* InPd2Pu2(100) (P4/mbm), 11.1 Å film: DFT-r2SCAN (remark: not the ground state) net moment 2.2 μB per atom
* KEuPdO3 (C2/m): DFT-PBEsol net moment 1.0 μB per atom